Calculated properties

tetragonal Ga2AlSbAs2 (space group I-4m2, no. 119); r²SCAN; computed band gap: 0.69 eV
orthorhombic Ge2N2O (space group Cmc21, no. 36), (010) face, film thickness 11.7 Å; GLLB-SC; computed band gap: 3.28 eV
monoclinic Al4In2Ga2Te3Se5 (space group Pm, no. 6); PBE0@PBE; computed band gap: 2.18 eV
orthorhombic SiSn (space group Imm2, no. 44), (100) face, 8.4 Å layer with hydrogen surface passivation; revPBE+D3(BJ); computed band gap: 1.20 eV
rhombohedral Mg2CdZn2S5 (space group R3m, no. 160); HSEsol; computed band gap: 2.81 eV
tetragonal Cd2ZnTe3 (space group I-4m2, no. 119); GGA-PBE; computed band gap: 0.66 eV
tetragonal HfS2 (space group I-42d, no. 122); DFT-LDA; computed band gap: 2.31 eV; vs lab value: HfS2 (P-3m1): band gap = 1.96 eV (n-type)
rhombohedral NaLiNb2O6 (space group R3, no. 146); HSE; computed band gap: 4.52 eV